| crystal | symmetry | system | method | result |
|---|---|---|---|---|
| B3NP2 | Imm2 | +3% uniaxial strain along [010] | PBEsol0 | theoretical lowest direct bandgap 2.422 eV |
| trigonal silver fulminate (AgNCO) | R-3 | - | HSE06 | theoretical band gap 4.30 eV |